In1 N3 Sc2(11-20) (No. 156) (3.4 Å slab) was studied in LDA, where its E_vac − E_CBM equals 2.91 eV. Within SevenNet-0 (machine-learned potential), Fe6 Mn1(100) (No. 12) (13.3 Å slab) is found to have a specific surface energy of 1.77 J/m². Within RPBE, Nb1 Ru4 Sc2 Si4 Ta1 (No. 6) (remark: doubtful: it includes the strain energy of another functional's geometry) is found to have a ΔHf of -0.73 eV/atom. The (100) surface of TiW (Cmmm) (6.3 Å film) was studied in r2SCAN, where its density of states within about 0.2 eV of the Fermi energy equals 1.552 states/eV per atom. Within PET-OMat-S (machine-learned potential), Pb substituting for Ga (next to 1 As and 3 Sb) in Ga2AlAs2Sb (P3m1) (1 in 8) is found to have a substitution energy E_sub of 1.34 eV. A substitutional Ba impurity at the Cs site in cesium zirconium iodide (No. 225) (doped with 12.5% barium) was studied in PBEsol (remark: doubtful: the result may have an error that comes from the set-up or the analysis), where its average nearest-neighbor distance at the 12-coordinate dopant site equals 3.972 Å. LiNbO3-type lithium tantalate(11-20) (5.1 Å slab) was studied in rVV10, where its E_vac − E_CBM equals 2.64 eV. Within PBEsol, zincblende indium(III) antimonide(110) (No. 216) (6.9 Å slab) is found to have a specific surface energy of 0.47 J/m². A substitutional Sb impurity at the Ni site in nickel monoxide (No. 166) (1/14 substitution) was studied in PBEsol (remark: doubtful), where its average nearest-neighbor distance at the 6-coordinate dopant site equals 2.256 Å. γ-CuTi-type ZrAg was studied in PBEsol, where its density of states within about 0.2 eV of the Fermi energy equals 0.560 states/eV per atom and its Fermi velocity averaged over the Fermi surface equals 4.784 10⁵ m/s. AlB2-type zirconium diboride (No. 191) was studied in PET-MAD-S 1.6 (machine-learned potential), where its ΔHf equals -1.07 eV/atom. As measured, it has a formation enthalpy of -1.119 eV/atom (298 K). Within optB88-vdW, a 2D sheet of BiI3-type iron(III) chloride (thickness of 2 layers) (remark: not the ground state) is found to have a cleavage energy Ecl of 0.31 J/m². Within PBEsol, Co1 Pt2 Rh1(010) (No. 12) (5.4 Å slab) is found to have a magnetic moment of 0.89 Bohr magnetons per atom. A 2D sheet of Bi1 S2 Sc3 Se2 Te2 was studied in LDA (remark: doubtful: it includes the strain energy of another functional's geometry), where its enthalpy of mixing from the two-dimensional end members BiSc3Se2Te4 and BiSc3Se2S4 of the same structure type equals 14.09 meV/atom. B4 Cr1 Ti1 (No. 191) was studied in WC, where its density of states within about 0.4 eV of the Fermi energy equals 0.493 states/eV per atom, its electron spin polarization in an energy window around EF equals 43.86 % and its maximum site-projected spin moment equals 1.344 μ_B. A neutral Se vacancy (site 2 of 5) in Cd1 Mg1 Se5 Zn3 (No. 44) (30-site supercell, all Δμ = 0 relative to the elemental phases) was studied in r2SCAN, where its ΔEf equals 3.94 eV. Al1 O4 Sc1 Zn1(11-20) (No. 160) (6.5 Å slab) was studied in PBEsol, where its mean nearest-neighbour distance equals 1.875 Å, its slab thickness between the outermost nuclei equals 5.425 Å and its smallest interatomic separation equals 1.773 Å. Ta3Ge2Si4 (C2) was studied in r2SCAN, where its density of states within about 0.4 eV of the Fermi energy equals 0.293 states/eV per atom. A 2D sheet of Br6 Cd1 Ge1 was studied in PBE (remark: doubtful), where its directional harmonic mean hole mass ⟨1/mh*⟩⁻¹ equals 1.547 mₑ. B2 ruthenium aluminide(110) (8.4 Å slab) was studied in PET-OMat-S (machine-learned potential), where its specific surface energy equals 2.10 J/m². Within PBE, delta′-LiAl3(111) (20.9 Å slab) is found to have a mean nearest-neighbour distance of 2.826 Å, a slab thickness between the outermost nuclei of 19.00 Å and a smallest interatomic separation of 2.806 Å. cubic scandium mononitride(110) (11.1 Å slab) was studied in PBE (remark: doubtful: it includes the strain energy of another functional's geometry), where its specific surface energy equals 2.73 J/m². The (11-20) face of niccolite (nickel arsenide) (3.6 Å slab) was studied in r2SCAN, where its electron work function equals 4.78 eV. Substitutional N in hexagonal diamond silicon (doped with 2.78% nitrogen and biaxially strained by -1.5% in the (0001) plane) was studied in PBEsol, where its cell length a equals 3.769 Å, its c lattice constant equals 6.256 Å, its average nearest-neighbor distance at the 4-coordinate dopant site equals 1.990 Å and its relative change in volume per atom equals -1.828 %. Hf3 Si2(100) (No. 127) (14.0 Å slab) was studied in r²SCAN+rVV10, where its electron work function equals 3.95 eV. Within PBEsol, a neutral Nb-on-V antisite in NbVN2 (Pmma) (32-atom cell) is found to have a density of states within about 0.4 eV of the Fermi energy of 0.343 states/eV per atom. Ge1 Pd2 Si1 (No. 26) was studied in PBEsol, where its mean atomic volume equals 15.2 A^3/atom. 2H-zinc(II) sulfide(11-20) (3.8 Å slab) was studied in r²SCAN+rVV10, where its E_vac − E_CBM equals 2.95 eV. As measured, ZnS (cubic, F-43m) has an electron affinity of 3.9 eV (298 K). Within PBEsol, the (11-20) surface of Sc4InGa (P-6m2) (9.9 Å film) is found to have an electron work function of 3.28 eV. As3 B4 Sb1 (No. 215) was studied in PBE, where its largest normal-mode wavenumber at the simulation cell's Brillouin-zone center equals 724.8 cm-1 and its mixing enthalpy with respect to F-43m BAs and F-43m BSb equals 50.75 meV/atom. Al1 Bi1 O6 Ru1 Ti1 (No. 146) was studied in MACE-MPA-0 (machine-learned potential), where its modulus of rigidity (Hill average) equals 41.26 GPa, its Young's modulus E in the Hill approximation equals 114.2 GPa, its elastic modulus C11 equals 241.8 GPa, its elastic modulus C12 equals 143.3 GPa, its elastic modulus C13 equals 132.6 GPa and its elastic modulus C33 equals 194.2 GPa. Within rev-vdW-DF2, a substitutional Nb impurity at the Pt site (site 4 of 4) in Pt4 S3 Se5 (No. 156) (1/12 substitution) is found to have a cell length a of 3.662 Å, a c lattice constant of 20.65 Å, an average nearest-neighbor distance at the 6-coordinate dopant site of 2.631 Å and a relative change in volume per atom of 2.032 %.